Calculated properties

## gaseous TiMeF, name: fluoro(methyl)titanium
B2GP-PLYP-D3(BJ)//ωB97X-D3(BJ) results
remark: the singlet is spin-contaminated, so the true gap is probably about twice this
singlet–triplet electronic energy gap (ES − ET): 0.42 eV

## reaction HCl* → Cl* + H* on Si-terminated C54-TiSi2(111) precovered with 8.8 Si per nm², in-plane cell area 1.36 nm²
optB88-vdW//rev-vdW-DF2 results
remark: not checked against measurements
ΔE_rxn (species adsorbed separately): -0.94 eV

## SrAg₄Sb₂ (R3̄m), r2SCAN lattice parameters and atomic positions
LAK + Boltzmann transport with a constant relaxation time results
remark: the same calculation in r2SCAN missed its lab check on Hall coefficients for a constant mean free path; the mean Hall coefficient's sign depends on the scattering that is assumed
ordinary Hall coefficient for B ∥ a and ωcτ ≪ 1 at 295 K (RH < 0 for electrons): -27.6 ×10⁻¹⁰ m³/C
weak-field ordinary Hall constant at 295 K for a c-axis field (positive if hole-like): 84.9 ×10⁻¹⁰ m³/C
directionally averaged low-field Hall coefficient R0 at T = 295 K: 9.92 ×10⁻¹⁰ m³/C

## ionizing collision of an electron with a free SiH₂(PH₃) molecule producing SiH(PH₃) + H⁺ + 2e
r²SCAN-D4//ωB97X-D3(BJ) results
remark: not checked against measurements
thermochemical reaction threshold ΔE(0 K): 16.65 eV

## the aqueous equilibrium [Cr(H2O)6]³⁺ + C2H6O7P2²⁻ ⇌ [Cr(C2H6O7P2)(H2O)4]⁺ + 2 H2O, ligand, in any protonation state: 1-hydroxyethane-1,1-diphosphonate
r²SCAN-D4/SMD//B3LYP-D4 with no outer waters results
remark: the same calculation in ωB97M-V/SMD missed its lab check; the method's mean absolute error on like measurements is 8.8 log units
log K for binding at 25 °C: 26.9

## aqueous conversion of [Cu(C3H3NS)(H2O)3]⁺ (distorted tetrahedral, singlet, ligand bound by 1 ring N) to [Cu(C3H3NS)(H2O)]⁺ (linear, singlet, ligand bound by 1 ring N), balanced by liquid water; ligand, in any protonation state: thiazole
r²SCAN-D4/SMD//B3LYP-D4 with no outer waters results
remark: not checked against measurements
ΔG⦵ at 25 °C: -3.0 kJ/mol

## one N atom replacing one O atom in amorphous In-Zn oxide (In:Zn atomic ratio 1:5), at an O position whose bonds to Zn were 1.95, 1.96, 1.96 and 2.01 Å long before the defect was created
hybrid DFT (HSE06) results
remark: a learned potential made the glass; not checked against measurements, and a related check on crystals missed; one site in one model
(−1/+1) CTL above the VBM: 1.36 eV

## Ag (silver) (Fm3̄m), orientation-averaged, single crystal, diffuse surface scattering (p = 0)
r²SCAN + a Boltzmann size-effect model results
remark: not checked against measurements
295 K resistivity of a square nanowire, 5 nm × 5 nm cross-section: 18.4 micro-ohm cm
295 K resistivity of a square nanowire, 10 nm × 10 nm cross-section: 10.1 micro-ohm cm
295 K resistivity of a square nanowire, 20 nm × 20 nm cross-section: 5.92 micro-ohm cm
295 K resistivity of a square nanowire, 50 nm × 50 nm cross-section: 3.36 micro-ohm cm

## polar o-phase (Pca21) HfO₂ (001) film with 4 layers of metal ions and vacuum on both sides, c as the polar axis, unpassivated, surface polarity assigned as cleaved
r²SCAN+rVV10 results
remark: not checked against measurements; the film left that phase as it relaxed, and what it became depends on the search
average bond length d_avg in cation layer 1 counted from the face on the positive side of the polarization: 2.047 Å
average bond length d_avg in cation layer 2 counted from the face on the positive side of the polarization: 2.090 Å
average bond length d_avg in cation layer 3 counted from the face on the positive side of the polarization: 2.090 Å
average bond length d_avg in cation layer 4 counted from the face on the positive side of the polarization: 2.047 Å

## gas-phase electron–WO(NH₂)₂ collision process yielding the W(NH₂)₂⁺ fragment ion, a neutral O atom and 2 free electrons
B2GP-PLYP-D3(BJ)//ωB97X-D3(BJ) results
remark: not checked against measurements
thermochemical reaction threshold ΔE(0 K): 14.71 eV

## bare (0001)-oriented cobalt surface, ordered monolayer of the alcohol C8H18O (R-OH → RO* + ½ H2, R = octyl), Γ = 3.81 molecules nm⁻², 1/cell
rev-vdW-DF2 results
remark: this kind of calculation missed its lab check
monolayer thickness (top atom of the uncoated surface to top atom of the molecules, excluding H): 8.7 Å

## reaction Co(iPr-amd)2* → Co(CH3CH(CH3)NC(CH2)NCH(CH3)CH3)(iPr-amd)* + H* on Si-terminated CoSi2(111) precovered with 5.4 Cl per nm², 1.49 nm² cell, iPr-amd: N,N'-diisopropylacetamidinate
harmonic transition-state theory on optB88-vdW//rev-vdW-DF2 results
remark: the same calculation in rev-vdW-DF2 missed its lab check on clean surfaces' barriers; includes a transfer of charge that depends on the cell, and is probably overstated; may be too fast, as any rise to the separated fragments isn't counted
base-10 logarithm of the forward reaction rate constant in s⁻¹ at 200 °C: -3.0
base-10 logarithm of the forward reaction rate constant in s⁻¹ at 300 °C: -0.4
base-10 logarithm of the forward reaction rate constant in s⁻¹ at 400 °C: 1.4

## the transition state of the gas-phase silylation Ir(acac)(cod) + SiH4 → Ir(SiH3)(cod) + Hacac, singlet path, step 2 of 2; Hacac: acetylacetone (enol), acac: acetylacetonate, cod: 1,5-cyclooctadiene
ωB97X-D3(BJ) results
d(H–O) for the bond formed by the reaction: 1.51 Å
Mayer bond index of the H-O bond that the reaction creates: 0.11

## isolated system of one neutral indium atom and one neutral thallium atom, state: lowest found, energy reference: free atoms
scalar-relativistic LDA results
remark: not checked against measurements
two-body interaction energy at 0.4 Å separation: 8634.1 eV
two-body interaction energy at 0.45 Å separation: 6033.8 eV
two-body interaction energy at 0.5 Å separation: 4365.9 eV
two-body interaction energy at 0.6 Å separation: 2452.8 eV
two-body interaction energy at 0.7 Å separation: 1419.1 eV
two-body interaction energy at 0.8 Å separation: 844.1 eV

## amorphous phase of In-Ga-Zn-O with 3:2:1 cation stoichiometry, In atom (bonded to 6 O; to 5 O without the defect; 2.45 Å from the defect) at interstitial H (charge +1; as a hydroxyl; nearest metals In at 2.4 Å, In at 2.6 Å, Ga at 2.6 Å, Ga at 2.6 Å and Zn at 2.7 Å)
LAK on r²SCAN geometries results
remark: such values missed their lab check, which had only other elements; a learned potential made the glass
indium-115 quadrupolar coupling C_Q: -233 MHz

## reaction Al(acac)(CH3)2* → Al(CH3)2* + acac* on Rh(111), acac: acetylacetonate
RPBE//rev-vdW-DF2 results
remark: this method puts whole depositions too far uphill; a bond is so stretched that an adsorbate may be little more than its pieces
ΔE_rxn (species adsorbed separately): 0.56 eV

## the aqueous cleavage of the Sn-O bond of Sn(CH3)(OH)2-OSn(OH)2CH3 (a cluster model of a tin-oxo resist) by H2SO4, 3 further explicit waters, etchant at 1 mol/L, its parts already together, a path on which the metal first binds the new group
ωB97M-V/C-PCM//B3LYP-D4 results
remark: this method missed its lab check; the change with temperature is unreliable; the metal has fewer neighbors than in many solids, so may react far more easily than its film; the metal may hold too few waters; ωB97M-V's barriers on metals are below measured ones; forms with a further bridge, which can be much lower, were left out
log10 of the Eyring rate constant per bond (s⁻¹) at 80 °C and 1 M preassociated etchant: 7.2
log10 of the Eyring rate constant per bond (s⁻¹) at 160 °C and 1 M preassociated etchant: 8.3

## interstitial Cu in amorphous HfSiO₄, EF = E_CBM − Eg/2
r²SCAN+rVV10 on r²SCAN geometries results
remark: not checked against measurements; a learned potential made the glass
energetically favoured charge state: 1 e

## low-density amorphous InGaZnO₄ (4.75 g/cm³), O atom (bonded to 2 Ga and 1 Zn; 2.37 Å from the defect) at interstitial H (charge +1; as a hydroxyl; nearest metals In at 2.8 Å, In at 2.8 Å, Ga at 2.8 Å, In at 2.9 Å and Ga at 2.9 Å)
HSE06 on r²SCAN geometries results
remark: such values missed their lab check; a learned potential made the glass
¹⁷O C_Q: 5.35 MHz

## H at the asymmetric 104° grain boundary (2 -3 5)/(-1 0 -1) in MnP-type NiSi, lowest-energy configuration found, 3.16 solute atoms/nm²
DFT (PBEsol) results
remark: not checked against measurements; the solute changed the boundary's structure; may depend on the cell's size
average segregation energy per impurity atom with respect to its preferred site in bulk NiSi (negative = favourable): -0.63 eV

## pre-reactive complex of the abstraction AlH(CH₃)₂ + H → AlH(CH₂)(CH₃) + H₂ in the gas phase, doublet spin state
ωB97X-D3(BJ) results
fragment spin population of reactant 1: 0.69

## the gas-phase dissociative ionization e⁻ + SnH2(OH) → SnH2 + OH⁺ + 2 e⁻
CCSD(T)//ωB97X-D3(BJ) results
remark: not checked against measurements
thermochemical reaction threshold ΔE(0 K): 15.65 eV

## Si₀.₅Ge₀.₅(100)-(2×1) with Cl-capped dimers (one Cl per dimer atom) and adsorbed TiCl₄, 0.82 intact molecules per nm²
ωB97M-V//r²SCAN+rVV10 results
remark: not checked against measurements; one random arrangement of the alloy
E_slab+ads − E_slab − E_ads,free: -0.35 eV

## cubic Y2O3 (Ia-3), Ni on Y's site, in its lowest form at each charge
HSEsol results
remark: the supercell may bias an open shell's anisotropy; not checked against measurements
minimum principal component of the elastic dipole tensor, charge state -1, Fermi level at the valence band maximum (positive for expansion): -8.6 eV
intermediate principal value of the elastic dipole tensor (positive = expansive) for charge state -1, Fermi level at the VBM: -8.6 eV
maximum eigenvalue of the elastic dipole tensor Pij for q = -1 and EF = E_VBM (positive = expansive): -4.1 eV